Sn<sub>3</sub>TaSSe<sub>7</sub> in No. 156 (+0.5% (0001) biaxial strain) was studied in BEEF-vdW, where its volume per atom equals 27.9 Å³/atom.

In4NPAs2 in P-4m2 was studied in MACE-MPA-0 (machine-learned potential), where its volume per atom equals 24.9 Å³/atom.

Within optB88-vdW, Ru<sub>4</sub>MnGe<sub>3</sub> in No. 139 is found to have a DOS near E<sub>F</sub> (about ±0.4 eV) of 0.503 states/eV per atom and a maximum spin magnetic moment on a single atom of 3.021 μB.

Within PET-OMat-S (machine-learned potential), ScCoF6 in R-3 is found to have a K<sub>0</sub> of 25 GPa.

Within PBEsol, Rh<sub>3</sub>Mn<sub>2</sub>Ge in No. 164 (6 GPa) is found to have a K<sub>0</sub> of 247 GPa.

Within vdW-DF3-opt1, Ti3Rh6SnGe2 in Immm (remark: doubtful: it includes the strain energy of another functional's geometry) is found to have a formation energy per atom of -0.78 eV atom⁻¹.

CuAgPdS<sub>4</sub> in No. 74 (6 GPa) was studied in PET-MAD-S 1.6 (machine-learned potential) (remark: doubtful: it relaxed to a cell whose proportions differ from the given one's by over 8%), where its volume per atom equals 17.6 Å³/atom.

Within MVS, gamma-N (2 GPa) is found to have a hole effective mass m<sub>h</sub>* harmonically averaged over directions of 4.176 m₀.

Cu<sub>2</sub>Se in No. 164 was studied in r²SCAN, where its DOS near E<sub>F</sub> (about ±0.2 eV) equals 0.415 states/eV per atom, its elastic modulus C<sub>11</sub> equals 139.1 GPa, its elastic modulus C<sub>12</sub> equals 80.08 GPa, its elastic modulus C<sub>13</sub> equals 68.18 GPa, its elastic modulus C<sub>33</sub> equals 111.0 GPa and its elastic modulus C<sub>44</sub> equals 2.78 GPa.

Within PBEsol, ZnInPTe in R3m is found to have a formation energy per atom of -0.31 eV atom⁻¹.

CuCo<sub>2</sub>Ru<sub>2</sub> in No. 107 was studied in MGGAC, where its net spin moment equals 0.79 Bohr magnetons per atom.

Hg<sub>2</sub>Cd<sub>2</sub>Te<sub>3</sub>S in No. 1 (-1% uniaxial deformation along [001]) was studied in PBEsol (remark: doubtful: it relaxed to a cell whose proportions differ from the given one's by over 8%), where its energy difference ΔE with respect to the unstrained lattice equals 0.239 meV atom⁻¹ and its uniaxial stress (tension positive) equals -0.219 GPa.

Cu<sub>4</sub>CaAs<sub>2</sub> in No. 166 (+3.6% [11-20]/[1-100] shear strain) was studied in PET-OMat-S (machine-learned potential), where its energy difference ΔE with respect to the unstrained lattice equals 2.852 meV atom⁻¹ and its shear stress σ<sub>s</sub> equals 1.553 GPa.

GaFeI<sub>6</sub> in No. 8 (0.5 GPa) was studied in HSE06+D3, where its longest Ga bond length in the first coordination shell equals 2.662 Å and its volume change equals -8.772 %.

Within r2SCAN+D3(BJ), C<sub>9</sub>H<sub>3</sub>Cl<sub>2</sub>NO<sub>2</sub>S in No. 15 (4.5 GPa) is found to have a calculated direct band gap of 2.749 eV.

PtPdV<sub>6</sub> in No. 200 (same cell size and shape as Ta<sub>6</sub>PdPt) was studied in OFR2, where its DOS near E<sub>F</sub> (about ±0.2 eV) equals 1.736 states/eV per atom.